Simulation summary

r2SCAN+rVV10 gives a free-standing ZrO$_2$ slab (parent phase: polar orthorhombic Pca21, orientation: (101), cation layers: 8) (polar axis ∥ c, 1×2 cell (74 Å²), F⁻ added on the (+) face and O→F substitution on the (−) face, 3 each per cell) (remark: not checked against measurements) a cation interlayer relaxation Δd_7,8 vs. bulk (counted from the P+ surface) of -6.8 %.
r2SCAN+rVV10 predicts that a free-standing Hf$_{0.5}$Zr$_{0.5}$O$_2$ slab (parent phase: polar orthorhombic Pca21, orientation: (101), cation layers: 8) (each surface takes up 3 O as peroxide per 37 Å² cell, polar direction c, Hf and Zr ordered in alternate layers) (remark: not checked against measurements) has a cation interlayer relaxation Δd_7,8 vs. bulk (counted from the P+ surface) of -2.6 %.